DFT results

Formula, Space group, Case, Functional, Remark, Result
YNi3 intermetallic, R-3m, H_i, r²SCAN, -, single-atom hydrogen binding energy in the host 0.20 eV; volume change on inserting one H atom 3.2 Å3; difference in total cell magnetic moment (with minus without one interstitial H atom) -0.57 Bohr magnetons
LaPd intermetallic, Cmcm, -, PBE, -, net spin moment 0.0 μ_B/atom
"ZnTe, doped with 10^17 cm⁻³ P and 10^17.5 cm⁻³ S, grown at 900 °C with anion share 0.6", -, -, VASP (PBEsol with hybrid band edges), -, log₁₀(p/cm⁻³) 17.28; log10 of the number of compensating elementary charges per cm³ 13.44; dopant supersaturation -0.730 eV
InCsSiF6, F-43m, -, r²SCAN, -, volume 18 Å³/atom
Co2LaB2C, I4/mmm, -, r²SCAN, -, largest atomic magnetic moment 1.21 Bohr magnetons; μ0M 0.00 T; unsigned degree of spin polarisation at EF 0.0 %; energy of the lowest non-ferromagnetic order relative to the ferromagnetic state -43 meV per magnetic atom
calcium ruthenium boride (CaRu2B2), Fddd, (101) surface plane, r²SCAN, -, work function φ 3.4 eV
1e15 cm⁻³ doped Al3GaAs3P of thickness 1.05 µm, -, -, "band-to-band tunnelling in the simulated diode, from HSE06-matched PBE bands", an upper limit, log10 of the tunneling current density at breakdown -20 A/cm²
LiYPd2, Fm-3m, -, r²SCAN, -, net spin moment 0.0 μ_B/atom